DFT results

[r2SCAN+rVV10] adsorbed Mo(CO)6 on the NH-terminated TiN(111) surface, with NH groups occupying all of the next N positions, coverage 1.08 per nm², intact (remark: an idealized termination): closest nonbonded contact between adsorbate O and surface H = 2.40 angstrom
[r2SCAN+rVV10] O2 adsorbed on α-cristobalite SiO2(101) with 4.9 Si-CH3 per nm², coverage 0.61 per nm², intact (remark: at best metastable, as a reacted form is lower in r2SCAN+rVV10): closest nonbonded contact between adsorbate O and surface H = 2.69 angstrom, largest change in O-O bond length on adsorption = 0.001 angstrom
[r2SCAN+rVV10] Mo(CO)6 adsorbed on β-Si3N4(0001) with 6.0 NH2 and 6.0 NH per nm², coverage 0.67 per nm², intact: closest nonbonded contact between adsorbate O and surface H = 2.50 angstrom
[r2SCAN+rVV10] Si(nPr)(OMe)3 adsorbed on Si(100)-(2×1), with one H on each dimer atom, coverage 0.42 per nm², intact: closest nonbonded contact between adsorbate O and surface H = 2.58 angstrom